At the DFT-r2SCAN level, potassium lanthanum niobium oxide (KLaNb4O12) in Amm2 shows an atomic volume of 13.8 A^3/atom.
According to r²SCAN+rVV10, RbBr2Cl in Pnma has a crystal density of 3.68 g/cm^3, an energy above the lowest-energy combination of other phases of -20 meV atom⁻¹ and a cohesive energy of the solid of 2.47 eV per atom.